Simulation summary

1. intermetallic FeRhCoGa (110) surface in F-43m, 6.2 Å film: DFT (r2SCAN) density of states within about 0.2 eV of the Fermi energy 0.475 states/eV per atom, electron spin polarization in an energy window around EF -23.48 %, maximum local spin moment 3.311 Bohr magnetons